Simulation summary

Task: estimate the r2SCAN, with the LDA for the positron result for La3Sn4 (Cmcm).
Answer: perfect-crystal positron annihilation lifetime 211.9 ps

Task: estimate the r2SCAN, over all directions result for Bi2Ga4S9 (P21/m).
Answer: conduction-band effective mass 0.60 m₀

Q: What does DFT-HSE06 give for La12In20O47Se (P1)?
A: The E_form is -2.29 eV/atom.

Task: estimate the DFT-r2SCAN result for Mg2Co5B4 (Fmmm).
Answer: density ρ 5.74 g cm⁻³, energy relative to competing phases 33 meV per atom, cohesive energy Ec 4.90 eV/atom and density of states at the Fermi energy 0.23 per eV per atom